Simulation summary

| Compound | Symmetry | System | Method | Result |
|---|---|---|---|---|
| Pb3Sn2S5 | C2/m | - | r2SCAN | maximum first-shell bond length around tin 2.972 angstrom |
| orthorhombic WSnO4 | - | +2.4% isotropic strain within the (010) plane | r2SCAN | maximum first-shell bond length around tin 2.390 angstrom; ε⊥ (normal to the (010) plane) -1.337 % |
| orthorhombic SnWO5 | Pmn21 | -4.5% isotropic strain within the (010) plane | r2SCAN | maximum first-shell bond length around tin 1.995 angstrom; ε⊥ (normal to the (010) plane) 2.069 % |
| monoclinic SnSiO4 | C2 | +2% strain applied along the [001] axis | PBEsol | maximum first-shell bond length around tin 1.945 angstrom; average transverse strain -0.283 % |
| orthorhombic Pb2SnSeTe2 | Imm2 | -0.8% isotropic strain within the (010) plane | r2SCAN | maximum first-shell bond length around tin 3.189 angstrom; ε⊥ (normal to the (010) plane) 0.098 % |
| Sn3SiGe4 | Amm2 | - | PBE | maximum first-shell bond length around tin 2.791 angstrom |
| monoclinic Sn5Ge5Si6 | Cm | +2.25% isotropic strain within the (001) plane | PBEsol | maximum first-shell bond length around tin 2.780 angstrom; ε⊥ (normal to the (001) plane) -1.689 % |
| monoclinic Sn2Si4C5Ge | Pm | +2.4% strain applied along the [100] axis | r2SCAN | maximum first-shell bond length around tin 2.421 angstrom; average transverse strain -0.629 % |
| monoclinic SnSi3O8 | C2 | -2.4% isotropic strain within the (001) plane | PBEsol | maximum first-shell bond length around tin 1.952 angstrom; ε⊥ (normal to the (001) plane) 0.115 % |
| NiSn | Pnma | -2.25% uniaxial strain along [001] | PBEsol | maximum first-shell bond length around tin 2.672 angstrom; average transverse strain 0.760 % |
| monoclinic Sn2Si3 | Cm | +2% isotropic strain within the (001) plane | PBEsol | maximum first-shell bond length around tin 2.835 angstrom; ε⊥ (normal to the (001) plane) -1.604 % |
| Ni3Sn2Sb2 | Cm | -1% biaxial strain in the (001) plane | LDA | maximum first-shell bond length around tin 2.926 angstrom; ε⊥ (normal to the (001) plane) 1.034 % |
| orthorhombic HfZr2SnO8 | Amm2 | - | PBEsol | maximum first-shell bond length around tin 2.070 angstrom |
| orthorhombic Sn2S3Se | Imm2 | - | r2SCAN | maximum first-shell bond length around tin 2.700 angstrom |
| Sn4Hf3GeN8 | Pm | -0.5% biaxial strain in the (100) plane | LDA | maximum first-shell bond length around tin 2.261 angstrom; ε⊥ (normal to the (100) plane) 0.425 % |
| orthorhombic Ni3AgCu2Sn2 | Cmmm | - | PBE | maximum first-shell bond length around tin 2.926 angstrom |